{"compound": "Be₂GeSiAs₃P", "space_group": "P1, no. 1", "method": "vdW-DF-cx", "remark": "doubtful: it includes the strain energy of another functional's geometry", "alloy formation enthalpy from the I4̄ parent compounds Be₂GeSiP₄ and Be₂GeSiAs₄ [meV per atom]": 3.517}